DFT results

## Mo6TlTe8 in R-3
r2SCAN results
density of states within about 0.4 eV of the Fermi level: 0.373 states/eV per atom

## Sb2Pb2O7 in Fd-3m
SCAN results
remark: doubtful: the cells may differ in a second way, such as a distortion that only some of them made, so their differences needn't come from the stated change
density of states within about 0.4 eV of the Fermi level: 0.234 states/eV per atom

## TaNbVN3 in Pm, -1.2% biaxial strain in the (100) plane
r2SCAN results
density of states within about 0.4 eV of the Fermi level: 0.115 states/eV per atom
energy relative to the unstrained cell: 7.552 meV/atom
mean in-plane stress, positive in tension: -9.742 GPa

## Hf2ZrNbSe8 in P-3m1, lattice parameters set to Hf2ZrNbS8 values
rev-vdW-DF2 results
density of states within about 0.4 eV of the Fermi level: 0.297 states/eV per atom

## CoPtNi6Si8 in Pm, 5 GPa
PBEsol results
density of states within about 0.4 eV of the Fermi level: 0.269 states/eV per atom

## Pb3PSb in P2, Pmm2 atomic arrangement
PBEsol results
density of states within about 0.4 eV of the Fermi level: 0.366 states/eV per atom

## Na9Sn4 in Cmcm, shear strain of +3% between the [010] and [001] directions
PBE results
density of states within about 0.4 eV of the Fermi level: 0.285 states/eV per atom
energy relative to the unstrained cell: 0.549 meV/atom
shear stress: 0.209 GPa

## Ni4GeSi in Pmc21, -0.8% biaxial strain in the (100) plane
PBEsol results
density of states within about 0.4 eV of the Fermi level: 0.435 states/eV per atom
energy relative to the unstrained cell: 1.289 meV/atom
mean in-plane stress, positive in tension: -2.326 GPa

## ScBN2 in P-62m
rev-vdW-DF2 results
density of states within about 0.4 eV of the Fermi level: 0.096 states/eV per atom

## CoPdSi4 in R-3m, uniaxially strained by -3% along [0001], zero transverse strain
rSCAN results
remark: doubtful: the average over energy may be far from the value at the Fermi level itself, and can even change the other way
density of states within about 0.4 eV of the Fermi level: 0.195 states/eV per atom

## Mg5In2 in C2/m, biaxial ε∥ = +1%, (100) plane
PBE results
density of states within about 0.4 eV of the Fermi level: 0.359 states/eV per atom

## MnFePtNi9 in Amm2
PBEsol results
density of states within about 0.4 eV of the Fermi level: 1.169 states/eV per atom
spin polarisation near the Fermi level: -33.90 %
largest spin moment on one atom: 3.194 μB

## NbAsP in Cm, [010] axis strained uniaxially by -1.5%
PBEsol results
density of states within about 0.4 eV of the Fermi level: 0.157 states/eV per atom
energy relative to the unstrained cell: 2.744 meV/atom
uniaxial stress, positive in tension: -3.271 GPa

## NbVW2 in P2/m, ordered P2/m structure with 50% unlike-atom pairs
WC results
density of states within about 0.4 eV of the Fermi level: 0.782 states/eV per atom

## HfCoNiSi2 in F222, F222 atomic arrangement
PBE results
density of states within about 0.4 eV of the Fermi level: 0.648 states/eV per atom
energy relative to the I-4m2 order: -5.077 meV/atom

## HfZrMo2N4 in P-6m2, biaxial ε∥ = +2%, (0001) plane
LDA results
remark: doubtful: the average over energy may be far from the value at the Fermi level itself, and can even change the other way
density of states within about 0.4 eV of the Fermi level: 0.335 states/eV per atom

## Mn3Fe8Co in R32
PBEsol results
density of states within about 0.4 eV of the Fermi level: 1.274 states/eV per atom

## TiV2NbO8 in Pmmm
PBE results
density of states within about 0.4 eV of the Fermi level: 0.458 states/eV per atom
spin polarisation near the Fermi level: 82.28 %
largest spin moment on one atom: 1.221 μB

## Co4GeSi3 in P2_1
PBEsol results
density of states within about 0.4 eV of the Fermi level: 0.397 states/eV per atom

## RbVMnO6 in Imma
LDA results
density of states within about 0.4 eV of the Fermi level: 0.442 states/eV per atom
spin polarisation near the Fermi level: 69.45 %
largest spin moment on one atom: 0.904 μB

## Sn2SiGeSe8 in P-1
r2SCAN+rVV10 results
density of states within about 0.4 eV of the Fermi level: 0.211 states/eV per atom

## Ta2Si2CGe3 in Cmm2, lattice parameters set to Pb2Si2CGe3 values
PBE results
density of states within about 0.4 eV of the Fermi level: 0.569 states/eV per atom

## Hf4Co7Ge6 in Im-3m, biaxial ε∥ = +0.75%, (110) plane
PBE results
density of states within about 0.4 eV of the Fermi level: 0.487 states/eV per atom
energy relative to the unstrained cell: 1.453 meV/atom

## TiMoSe4 in Imma
PBE results
density of states within about 0.4 eV of the Fermi level: 0.632 states/eV per atom